DFT results

We ran transition-state theory on ωB97M(2)//PBE0-D3(BJ) on the gas-phase reaction SiCl3(OiPr) → SiHCl3 + Me2CO (remark: not checked against measurements) and found that its log10 k∞ (s⁻¹) at 200 °C is -19.7, its log10 k∞ (s⁻¹) at 300 °C is -14.0 and its log10 k∞ (s⁻¹) at 400 °C is -9.9.
We ran PBEsol on the band of the bend of OH bonded to Si (the lower in wavenumber of 2 such; one mode per cell) at the reacting site before the step O-H* + O-Hf(C5H5)(NMe2)2* → (O)2Hf(C5H5)(NMe2)* + HNMe2 (earlier: HfCp(NMe2)3 binds at O-H and loses NMe2 as HNMe2) on a-SiO2 with 4.1 surface OH sites per nm² (1.5 nm² surface cell) (remark: not checked against measurements; one small patch, and a learned potential made the glass) and found that its integrated IR absorption intensity per cell, polarised along the surface normal is 12 km/mol.
We ran HSE06 + transition-state theory with a kT/h prefactor on a Si dangling bond (backed by two Si and one O) near the interface of SiO2 on Si(001) (1.2 Å into the Si from interface 1, total charge -1, reaction: Si-H → H in one of that atom's back bonds) (remark: one path at one site in one model; a carrier stays in the bands, so the reacting atoms have another charge; this method missed its lab check) and found that its log10 of the forward rate constant (s⁻¹) from the ZPE-corrected barrier at 125 °C is -12.7 and its log10 of the forward rate constant (s⁻¹) from the ZPE-corrected barrier at 400 °C is -2.0.
We ran r2SCAN on the fcc Ir(111) / about 10 Å of melt-quenched Ta2N / fcc Ir(111) junction (the lowest in energy of 3 small samples, listed from the bottom up, close-packed rows parallel, the two leads twinned) (remark: a learned potential made the glass) and found that its lower iridium net Bader charge per unit area is -7.0 e/nm², its net Bader charge per unit area of the Ta2N is 13.8 e/nm² and its electrons lost per unit area by the upper Ir (Bader analysis, negative if gained) is -6.8 e/nm².
When Al(CH3)2Cl2 adsorbed on Al-terminated γ-TiAl(110) is calculated with rev-vdW-DF2 (remark: some starts fell apart, so it may be short-lived), the minimum adsorbate–surface Cl–Al distance is 2.41 Å, the maximum Al–C bond distance in the adsorbate is 1.96 Å and the adsorbate Al–Cl bond length is 2.32 Å.
When the splitting of surface-bound Si2H6 into 2 surface-bound SiH3 fragments on ruthenium(0001) with a pre-existing oxygen coverage of 11.8 atoms per nm² (supercell area of 1.02 nm²) is calculated with RPBE//rev-vdW-DF2 (remark: not checked against measurements; it may split as it lands), the reaction energy with each species adsorbed separately is -0.73 eV.
We ran harmonic transition-state theory on rev-vdW-DF2 on the reaction Ti(CH3CH(CH3)O)2* → Ti(CH3CH(CH3)O)(CH3C(CH3)O)* + H* on Al-terminated Al3Ti(110) (remark: this method missed its lab check on barriers; the barrier may be too low, as DFT didn't follow the whole path) and found that its log10 k_fwd (s⁻¹) at 200 °C is 4.0, its log10 k_fwd (s⁻¹) at 300 °C is 5.4 and its log10 k_fwd (s⁻¹) at 400 °C is 6.4.
When an In atom (bonded to 6 O; 3.38 Å from the defect) at an O vacancy holding two H (charge 0; as two H on metals; the missing O was bonded to 2 In and 2 Zn; nearest metals In at 2.1 Å, Zn at 2.2 Å, Zn at 2.3 Å, In at 2.3 Å and Zn at 3.3 Å) in a-In-Zn-O (cation ratio In:Zn = 2:1) is calculated with r2SCAN (remark: such values missed their lab check, which had only other elements; a learned potential made the glass), the ¹¹⁵In quadrupolar coupling constant C_Q is -279 MHz and the η_Q is 0.76.
We ran PBEsol on r²SCAN+rVV10 geometries on La in place of Hf at the 180° domain wall on (010) in polar orthorhombic (Pca21) Hf0.5Zr0.5O2 (with the tetragonal pattern kept and the polar layers in register, cations ordered in planes that alternate along c, at +1% biaxial strain across the polar axis, charge -1, defect at (0, 0, 0) of the non-polar parent's cell, one defect per 53 Å² of wall, wall moving with oxygen staying in its cation tetrahedron) (remark: not checked against measurements) and found that its pristine-wall migration barrier for the same area of wall is 0.179 eV.
We ran r²SCAN with HSE06 band edges on N on O's site in monoclinic HfO2 (P21/c) (on the 4e site with 3 Hf + 1 O neighbours at a mean 2.19 Å) (remark: a charge may not be stable; the host's gap may be too narrow; this method missed its lab check) and found that its charge-state transition level (3+/2+) referenced to the VBM is 1.18 eV and its charge-state transition level (3+/2+) under the CBM is 4.51 eV.
When an O atom (bonded to C, and to Ga of the surface) of intact adsorbed HCOOH on amorphous InGaZnO4 surface with OH at an areal density of 6.9 nm⁻² (0.86 nm⁻² coverage) is calculated with r²SCAN on r²SCAN+rVV10 geometries (remark: one small patch, and a learned potential made the glass; the surface is metastable, as it has a lower form), the Bader charge on O in the ground state is -1.26 e, the final-state partial charge on O from Bader analysis, including the charge of the core hole is -0.72 e and the change in adsorbate Bader electron population from the ground state to the core-hole state (overestimates electron transfer) is 0.23.
We ran PBEsol on the Σ83(735)[11-2] symmetric tilt grain boundary in fcc gold (remark: the same calculation in r2SCAN missed its lab check) and found that its excess energy of the grain boundary per unit area is 0.514 J/m².
When the aqueous cleavage of the Ge-O bond of Ge(OH)3-OGe(OH)3 (a cluster model of GeO2) by water (3 further explicit waters, in pure water, associative path) is calculated with ωB97M-V/SMD//B3LYP-D4 (remark: this method missed its lab check), the largest free energy barrier at 25 °C measured from the reactants or any preceding minimum is 49.2 kJ/mol and the log10 of the Eyring rate constant per bond (s⁻¹) in pure water at 25 °C is 4.2.
When In(Ti) in anatase (TiO2) is calculated with DD-RSH-CAM (remark: this charge state isn't settled), the nearest-neighbour distance d_NN of In (neighbour: O), charge +3 is 2.02 Å, the off-center displacement of In (charge state +3) is 0.16 Å, the nearest-neighbour distance d_NN of In (neighbour: O), charge +2 is 2.03 Å, the off-center displacement of In (charge state +2) is 0.14 Å, the nearest-neighbour distance d_NN of In (neighbour: O), charge 0 is 2.07 Å and the off-center displacement of In (charge state 0) is 0.03 Å.
When intact adsorbed ethylene glycol on bare Cu(111) (coverage 1.14 per nm²) is calculated with r²SCAN on r²SCAN+rVV10 geometries, the work function of the adsorbate-covered surface is 4.29 eV.
We ran r2SCAN on heavily yttrium-doped ZnO (P63mc, 6.25% of the zinc replaced, 2.6×10²¹ dopant atoms/cm³) (neutral dopants on a regular lattice, r2SCAN cell of the dopant-free crystal, SOC off) (remark: not checked against measurements) and found that its ε_F − ε_c for rigid undoped-host bands at matched electron concentration is 1.769 eV and its DOS at the Fermi level in the rigid-band approximation (undoped host, same electron density) is 3.3e+21 per eV per cm³.
We ran optB88-vdW//rev-vdW-DF2 on a CH3C(CH2)CH3 surface species on tetragonal MoSi2(110) with Mo and Si in the outermost layer (remark: the same calculation in rev-vdW-DF2 missed its lab check) and found that its E_ads (negative if bound) is -1.09 eV and its formation energy w.r.t. CH4(g) + H2(g) is 2.18 eV.
We ran scalar-relativistic r²SCAN on an isolated pair of neutral Be and Ca atoms (lowest electronic state found) and found that its E(HOMO) at a distance of 1.3 Å is -3.74 eV, its E(HOMO) at a distance of 1.4 Å is -3.75 eV, its E(HOMO) at a distance of 1.5 Å is -3.77 eV, its E(HOMO) at a distance of 1.6 Å is -3.79 eV, its E(HOMO) at a distance of 1.8 Å is -3.60 eV and its E(HOMO) at a distance of 2 Å is -3.08 eV.
When calcium- and hafnium-codoped wurtzite GaN, with 12.5% and 12.5% of cation sites occupied, respectively (σ = 0, single SQS configuration, Ga36Ca6Hf6N48) is calculated with r²SCAN+rVV10, the volume/cation is 24.89 Å3, the c/a axial ratio is 1.585 and the average internal cell parameter u, in units of c is 0.3843.
When the gas-phase dissociative electron attachment e⁻ + CHCl=CHCl → CHClCH⁻ (as loosely held pieces) + Cl (parent molecule: (Z)-1,2-dichloroethylene) is calculated with ωB97M-V//ωB97X-D3(BJ) (remark: not checked against measurements), the reaction threshold energy from thermochemistry at 0 K is 0.85 eV.
When As on N's site in wurtzite GaN (P63mc) (charge +1, spin 1/2, about C1 symmetry, nucleus: Ga with 3 N at 1.92 to 1.93 Å and 1 As at 2.28 Å, 2.28 Å from the atom with the most spin) is calculated with HSE06 (remark: the isotropic part lacks core polarization), the ⁶⁹Ga isotropic hyperfine coupling is -53.4 MHz and the ⁶⁹Ga anisotropic hyperfine parameter b (A∥ = a + 2b) is 1.48 MHz.
When gas-phase silyl group transfer between MoO2Cl2 and Si2H6 producing MoO2(SiH3)Cl and SiH3Cl is calculated with PW6B95-D3(BJ)//ωB97X-D3(BJ) (remark: not checked against measurements; DFT didn't confirm the whole path; part of the path wasn't followed, so the barrier may be higher), the enthalpy of the singlet transition state relative to the separated reactants at 298 K is 117.1 kJ/mol.
When the reaction Si-N + H2O → Si-OH + H-N of one molecule with one Si-N bond in SiOCN glass (H atomic fraction 11%, model stoichiometry Si40O40N18C10H14) (one site chosen for a low-lying TS, bond length 1.73 Å, attacked Si neighbors: 2 O + 1 N + 1 C, leaving N neighbors: 3 Si, angles to the bond: 107°, 135°) is calculated with transition-state theory on r²SCAN+rVV10 (remark: not checked against measurements; the glass is a bond-switching model; rough, as the saddle's unstable mode wasn't resolved; the attacked bond doesn't fully break; no tunnelling or back reaction), the common logarithm of the preexponential factor A in s⁻¹ (T = 900 °C, zero-point contribution included) is 11.0.
We ran rev-vdW-DF2 on scission of surface-bound CCN into surface-bound CN and a carbon adatom on Rh(211) (remark: not checked against measurements) and found that its reaction energy with each species adsorbed separately is -1.11 eV.